{"compound": "Al2O3 on GaAs(001) with Ga termination", "system": "added Mg atom (bonded to 3 O at 1.95 to 2.08 Å and 1 As at 2.50 Å; at the interface) at a Ga dangling bond (backed by two As and one O) with Mg in place of the Ga (charge 0; at the interface) in a stack", "method": "hybrid DFT (HSE06)", "remark": "one small model of the interface; includes a wider rearrangement of the stack; atoms move off their sites; the defect has rebonded away from its first site", "ground-state Mg partial charge from intrinsic atomic orbitals [e]": 1.61}